First-principles data

CaP$_{4}$Ru$_{4}$Sr [Cmmm] was studied in DFT-PBEsol, where its Ca–neighbour distance averaged over the 16 closest atoms equals 3.206 Å.
Within DFT-r2SCAN, ordered Sr$_{0.25}$Ca$_{0.75}$Ag$_{2}$ [Cm] is found to have a Ca–neighbour distance averaged over the 16 closest atoms of 3.475 Å and a Sr–neighbour distance averaged over the 16 closest atoms of 3.491 Å.